Calculated properties

We ran r²SCAN on HSE06 geometries on substitutional cobalt in diamond (carbon) (charge -1, spin 1, about C3v symmetry, nucleus: C with 3 C at 1.51 to 1.52 Å and 1 Co at 1.76 Å, 1.76 Å from the atom with the most spin) (remark: in a test radical the isotropic part was over 25% off the all-electron value) and found that its isotropic ¹³C hyperfine coupling a is -17.6 MHz and its axial ¹³C hyperfine coupling b (A∥ = a + 2b) is -1.64 MHz. We ran HSE06 ΔSCF on r²SCAN+rVV10 geometries on a C atom (in C2H8NOSi; bonded to 3 H and N; one of 2 alike) of the adsorbed product of the step O-SiH(NMe2)2* + H2O → O-SiH(NMe2)(OH)* + HNMe2 (earlier: SiH(NMe2)3 binds at O-H and loses NMe2 as HNMe2) on α-cristobalite SiO2(101) with 4.9 single silanols per nm² (coverage 0.61 per nm²) (remark: not checked against measurements; the product may have lower forms) and found that its core-level C 1s binding-energy shift (relative to C bonded to 3 H and N in gaseous SiH(NMe2)3) is 0.17 eV.